Computed values

Bi3Ba8Sb2 in Cmmm by r2SCAN+rVV10 -> Ba 5d partial density of states at the Fermi level per eV per Ba atom 0.24, Bi 6s partial density of states at the Fermi level per eV per Bi atom 0.024, Bi 6p partial density of states at the Fermi level per eV per Bi atom 0.077, Sb 5s partial density of states at the Fermi level per eV per Sb atom 0.007, Sb 5p partial density of states at the Fermi level per eV per Sb atom 0.068
ZnCoZr6 in I4/mmm by r2SCAN meta-GGA -> perceptual lightness L* 80, CIELAB a* (+ red, − green) 2, color parameter b* 3, metric chroma C*ab 4
RbBaN3H6 in C2/c by HSE06 hybrid DFT -> theoretical direct gap Eg^dir 3.54 eV, theoretical band gap including spin-orbit coupling 3.47 eV
Lu2HgO4 in C2/m by r2SCAN meta-GGA -> Bader volume averaged over Lu sites 11.9 Å³, Bader volume averaged over Hg sites 21.1 Å³, Bader volume averaged over O sites 13.3 Å³
Zn2MgAs2 in P-3m1 by r2SCAN + spin-orbit coupling -> depth of the split-off band below the valence-band maximum 0.29 eV, VB spin splitting 0.00 meV, VB spin-splitting coefficient α 0.00 eV Å, spin-splitting energy ΔE (CB) 0.00 meV, conduction-band spin-splitting coefficient α 0.00 eV Å
Au5Ag5Mg2 in C2/m by r2SCAN meta-GGA -> Mg-site Vzz 0.19 ×10²¹ V/m², (Vxx − Vyy)/Vzz at the Mg site 0.79, Mg quadrupolar coupling magnitude 0.933 MHz, highest-frequency Mg NQR line 0.256 MHz
ordered W0.5Mo0.5Ni in Pm by r2SCAN meta-GGA -> theoretical electronic band gap 0.00 eV
GaScS3 in Pnma by r2SCAN meta-GGA -> Bader volume averaged over Sc sites 10.1 Å³, Bader volume averaged over Ga sites 12.6 Å³, Bader volume averaged over S sites 30.2 Å³
GaMn6ZrGe5 in P-6m2 by r2SCAN meta-GGA -> occupation n_4p per Ga atom 2.5, occupied Ga 4p band center relative to the Fermi level -3.17 eV, occupation n_4s per Ge atom 1.4, occupied Ge 4s band center relative to the Fermi level -8.87 eV, occupation n_4p per Ge atom 2.9, occupied Ge 4p band center relative to the Fermi level -3.58 eV
Ga3Ge in Pm-3m by r2SCAN meta-GGA -> ε″ (interband, 0.5 eV) 166, ε″ (interband, 0.75 eV) 64, ε″ (interband, 1 eV) 49, ε″ (interband, 1.25 eV) 33, ε″ (interband, 1.5 eV) 37, ε″ (interband, 2 eV) 18
Sn3TeSe2 in Immm by r2SCAN+rVV10 -> average QTAIM charge of Sn 0.84 e, average QTAIM charge of Te -0.70 e, average QTAIM charge of Se -0.91 e
KNa2P3O6N3H3·2H2O in P-1 by r2SCAN meta-GGA -> occupation n_3p per K atom 6.0, barycentre of the filled part of the K 3p band referenced to the valence band edge Ev -11.49 eV, occupation n_3p per P atom 1.3, barycentre of the filled part of the P 3p band referenced to the valence band edge Ev -5.39 eV, occupation n_2p per O atom 5.1, barycentre of the filled part of the O 2p band referenced to the valence band edge Ev -2.52 eV
Al2PtIrNi2Zr2 in P-4m2 by r2SCAN meta-GGA -> occupation n_4d per Zr atom 3.1, occupied Zr 4d band center relative to the Fermi level -3.32 eV, occupation n_3d per Ni atom 8.8, occupied Ni 3d band center relative to the Fermi level -2.20 eV, occupation n_5d per Ir atom 8.0, occupied Ir 5d band center relative to the Fermi level -3.50 eV
Y2Pt3AgSi4 in P-4m2 by r2SCAN meta-GGA -> electronic density of states N(EF) with SO coupling 0.36 per eV per atom
ordered CoBr1.5Cl0.5 in Pmm2 by r2SCAN+U+rVV10 -> mdh* 3.2 m_e, hole effective density of states (Nv) at 300 K 1.4e+20 per cm³, splitting between the top valence band and the next same-spin band 0.10 eV
HgYKSe3 in Cmcm by r2SCAN+rVV10 -> mh* along a 0.33 m_e, c-axis hole effective mass 1.6 m_e, mh* (∥ b) 2.2 m_e